DFT results

derived from the RPA on formation and cohesion (on r²SCAN's orbitals) gives zinc blende CdS (F-43m) a heat of formation per weight by the RPA of 1.041 kJ/g.